Simulation summary

clean Cu(111) compared with amorphous SiO$_2$ with an OH density of 4.1 nm⁻², initial uptake of HfCl4 after the inhibitor 1,2,4-triazole (100 Pa; a layer with a one-molecule gap in each cell wherever it stays), precursor partial pressure 10 Pa; transition-state theory on optB88-vdW//r²SCAN+rVV10 (no better than guessing on published processes) (remark: r2SCAN+rVV10 missed its lab check on sticking probabilities; first steps on ideal surfaces, not a film's selectivity; one patch of a glass that a learned potential made; the slab has a lower form; this approach missed its lab check on selectivity; uptake on Cu(111) may be too high); decadic logarithm of the uptake rate ratio r(Cu(111))/r(SiO$_2$) at 150 °C 0.0